## Ca8AgPd3 [No. 89]
r²SCAN+D3(BJ)-ATM results
ΔEf: -0.43 eV/atom

## TaPtAl [No. 216]
LDA results
ΔEf: -0.66 eV/atom

## ordered AuIn0.5Ga0.5Te2 [No. 121]
vdW-DF2 results
ΔEf: -0.23 eV/atom

## Hf2NbAlC4 [Pmmm]
SevenNet-l3i5 (machine-learned potential) results
ΔEf: -0.49 eV/atom

## SbGeSi6 [No. 146]
optB88-vdW results
remark: doubtful: it includes the strain energy of another functional's geometry
ΔEf: 0.25 eV/atom

## hafnium oxide [No. 12]
r2SCAN results
remark: doubtful
ΔEf: -3.72 eV/atom
experiment: HfO2 (phase not stated): formation enthalpy = -271.5 kcal/mol (298 K)

## YPdAs [No. 62]
r2SCAN results
ΔEf: -1.33 eV/atom

## AuSbS2 [No. 62]
HSE06+D3(BJ) results
ΔEf: -0.14 eV/atom

## WPt2 [No. 63]
MS2 results
remark: doubtful: it includes the strain energy of another functional's geometry
ΔEf: -0.35 eV/atom

## AgP2 [P21/c]
AM05 results
remark: doubtful: it includes the strain energy of another functional's geometry
ΔEf: -0.04 eV/atom
experiment: formation enthalpy = -10.7 kcal/mol (298 K)

## Sn3CSi2 [Imm2]
r²SCAN+rVV10 results
ΔEf: 0.47 eV/atom

## fluorite-type lutetium dihydride
PBEsol results
ΔEf: -0.75 eV/atom
experiment: formation enthalpy = -208 kJ/mol

## Zr2PdBi3 [No. 115]
MS-PBEl results
ΔEf: -0.39 eV/atom

## ordered Y2Se1.5S1.5 [No. 26]
PET-OMat-S (machine-learned potential) results
ΔEf: -1.97 eV/atom

## RbK4AuSb2 [No. 166]
vdW-DF-cx results
ΔEf: -0.54 eV/atom

## Ti3S4Te2 [P3m1]
LDA results
remark: doubtful: it includes the strain energy of another functional's geometry
ΔEf: -1.22 eV/atom

## AgZnInTe2Se [P1]
r²SCAN+D4+SOC results
remark: doubtful: it includes the strain energy of another functional's geometry
ΔEf: -0.46 eV/atom

## V3TaN [No. 221]
SevenNet-0 (machine-learned potential) results
ΔEf: -0.50 eV/atom

## AgCuCdGeSe4 [No. 82]
r2SCAN results
ΔEf: -0.39 eV/atom

## Li2BeSnTe4 [No. 82]
MACE-MPA-0 (machine-learned potential) results
ΔEf: -0.57 eV/atom

## MgTiN2 [No. 141]
r2SCAN results
ΔEf: -1.53 eV/atom

## Hf4RhIn [No. 123]
HSE06 results
ΔEf: -0.48 eV/atom

## HfPdCuSn2 [No. 119]
PET-OMat-S (machine-learned potential) results
ΔEf: -0.10 eV/atom

## Ti6GaN [No. 148]
r2SCAN results
ΔEf: -0.68 eV/atom